{"formula": "OsO2Cl2", "case": "F(Cl) in a sheet, 1 in 8", "xc": "HSE06", "remark": "doubtful: the cells may be in different spin or electronic states, so their differences needn't come from the stated change", "M_tot per cell [μ_B]": 4.5}
{"formula": "AlZnCuPd (110) surface", "sg": "F-43m, cubic", "case": "8.4 Å film", "xc": "HSE06", "calculated band gap E_g [eV]": 0.00}
{"formula": "CdPb3SSe3", "case": "2D sheet", "xc": "LDA", "calculated largest gap near E_F [eV]": 1.075, "calculated occupied-unoccupied gap [eV]": 1.075}
{"formula": "BiGaO3", "sg": "P21/c", "case": "(001) surface, 3.8 Å film", "xc": "vdW-DF-C09", "calculated smallest direct gap [eV]": 3.372}
{"formula": "ScTi3Fe8", "sg": "R3m", "case": "Mo substituting for Fe (site 1 of 4), 1 in 24", "xc": "PET-OMat-S (machine-learned potential)", "energy of substitution [eV]": 1.01}
{"formula": "AuAsTe", "sg": "Pnma, orthorhombic", "case": "neutral V(Te), 24-atom cell, from the pure elements", "xc": "PBEsol", "formation energy [eV]": 1.55}
{"formula": "AuZr3 (110) surface", "sg": "P4/mmm, tetragonal", "case": "4.5 Å film", "xc": "HSE06", "E_vac − E_F [eV]": 3.98}
{"formula": "InAl2Cu3Y3", "sg": "Amm2, orthorhombic", "xc": "optB88-vdW", "remark": "doubtful: it includes the strain energy of another functional's geometry", "heat of formation [eV atom⁻¹]": -0.49}
{"formula": "CrK2OF5", "sg": "Cmcm, orthorhombic", "case": "S(F) (site 2 of 3), 5% S", "xc": "r²SCAN+rVV10", "M_tot per cell [μ_B]": 5, "highest spin moment of any atom [μ_B]": 2.302}
{"formula": "AlMo2TiC2", "sg": "P6_3/mmc, hexagonal", "case": "vanadium-for-Mo substitution, 25% V", "xc": "PBEsol", "near-Fermi-level density of states (DOS, window half-width ≈ 0.4 eV) [states/eV per atom]": 0.443}
{"formula": "Al2B3As3Sb2 (010) surface", "sg": "Imm2, orthorhombic", "case": "5.6 Å film", "xc": "r2SCAN", "calculated band gap E_g [eV]": 0.00}
{"formula": "Zn2Zr3Sc2", "sg": "R3m, rhombohedral", "case": "Mg(Zn) (next to 4 Sc, 3 Zn and 4 Zr), 1 in 8", "xc": "r2SCAN", "remark": "doubtful: the average over energy may be far from the value at the Fermi level itself, and can even change the other way", "near-Fermi-level density of states (DOS, window half-width ≈ 0.4 eV) [states/eV per atom]": 0.683}
{"formula": "Sn2Si5Ge7", "sg": "I-4m2", "case": "In substituting for Sn, 1 in 4", "xc": "BEEF-vdW", "calculated occupied-unoccupied gap [eV]": 0.000}
{"formula": "In2Pd4Ti3", "sg": "P-3m1, trigonal", "xc": "PBEsol+SOC", "net magnetization [μ_B/atom]": 0.09}
{"formula": "ordered CaIrGa0.5Al0.5 (001) surface", "sg": "C2/c, monoclinic", "case": "6.2 Å film", "xc": "r2SCAN", "mean nearest-neighbour distance [Å]": 2.642, "slab thickness between the outermost nuclei [Å]": 4.144, "min. internuclear distance [Å]": 2.400}
{"formula": "Pd5NiC2", "sg": "C2, monoclinic", "xc": "BEEF-vdW", "remark": "doubtful: it includes the strain energy of another functional's geometry", "mixing energy relative to Ni3C and Pd3C in the R-3c structure [meV/atom]": 25.42}
{"formula": "rock-salt GaTe", "sg": "Fm-3m", "case": "Pb substituting for Ga, 1 in 27", "xc": "r2SCAN", "remark": "doubtful", "near-Fermi-level density of states (DOS, window half-width ≈ 0.4 eV) [states/eV per atom]": 0.465}
{"formula": "CdI2-type silicon disulfide", "sg": "P-3m1, trigonal", "case": "vanadium-for-Si substitution, 1 in 9", "xc": "r2SCAN", "remark": "doubtful: it includes the strain energy of another functional's geometry", "energy of substitution [eV]": -0.51}
{"formula": "SiO2", "sg": "Cmc21", "case": "neutral O interstitial, 24-atom cell", "measured": "undoped SiO2 (quartz, P3121): band gap 9.3 eV (single crystal, 298 K, indirect)", "xc": "HSE06", "calculated largest gap near E_F [eV]": 6.527, "calculated occupied-unoccupied gap [eV]": 6.527}
{"formula": "Zr2PdCu3In2", "sg": "P-4m2", "case": "neutral Zr-on-In antisite, 32-atom cell", "xc": "N12", "near-Fermi-level density of states (DOS, window half-width ≈ 0.4 eV) [states/eV per atom]": 0.425}
{"formula": "CrWB (001) surface", "sg": "Pnma, orthorhombic", "case": "10.6 Å film", "xc": "PBEsol", "surface energy [J/m^2]": 3.92}
{"formula": "SnZrHf2S8", "sg": "C2/m, monoclinic", "case": "2D sheet, 2 layers", "xc": "r²SCAN+D3(BJ)-ATM+SOC", "energy of cleavage [J/m^2]": 0.26}
{"formula": "TaAgRb2S4 (010) surface", "sg": "Fddd, orthorhombic", "case": "13.5 Å film", "xc": "r2SCAN", "calculated band gap E_g [eV]": 2.26}
{"formula": "Ga2Au4Y3 (010) surface", "sg": "C2/m, monoclinic", "case": "6.8 Å film", "xc": "HSE06", "remark": "doubtful: it includes the strain energy of another functional's geometry", "surface energy [J/m^2]": 1.39}
{"formula": "Hg2As3Br (110) surface", "sg": "C2/c, monoclinic", "case": "12.1 Å film", "xc": "PBEsol", "surface energy [J/m^2]": 0.26}
{"formula": "BiInMg2", "sg": "P4/mmm, tetragonal", "case": "As(Bi), 1 in 8", "xc": "MS0", "remark": "doubtful: it includes the strain energy of another functional's geometry", "energy of substitution [eV]": -0.08}
{"formula": "Li3VF6", "sg": "C2/c", "case": "neutral Li vacancy (site 5 of 5), 60-atom cell", "xc": "WC", "M_tot per cell [μ_B]": 11, "highest spin moment of any atom [μ_B]": 1.388}
{"formula": "SnIn11Se12", "sg": "Cm, monoclinic", "xc": "r²SCAN+SOC", "near-Fermi-level density of states (DOS, window half-width ≈ 0.4 eV) [states/eV per atom]": 0.158}
{"formula": "CoCuO2 delafossite", "measured": "a = 2.85 Å (CsCl2I type)", "xc": "r2SCAN", "lattice parameter a [Å]": 2.835, "c-axis lattice parameter [Å]": 16.93, "ρ [g/cc]": 6.532, "mean nearest-neighbour distance [Å]": 1.860, "average nearest-neighbor distance around Cu (CN = 2) [Å]": 1.845}
{"formula": "copper germanium telluride (Cu2GeTe3)", "sg": "Cm, monoclinic", "xc": "PBEsol", "near-Fermi-level density of states (DOS, window half-width ≈ 0.4 eV) [states/eV per atom]": 0.235}
{"formula": "In5AgNi2Pd2 (11-20) surface", "sg": "P3m1, trigonal", "case": "6.6 Å film", "xc": "PBEsol", "remark": "doubtful", "near-Fermi-level density of states (DOS, window half-width ≈ 0.2 eV) [states/eV per atom]": 0.592}
{"formula": "Y3IrNi2Al3", "sg": "P-62m", "xc": "r2SCAN", "near-Fermi-level density of states (DOS, window half-width ≈ 0.2 eV) [states/eV per atom]": 0.759}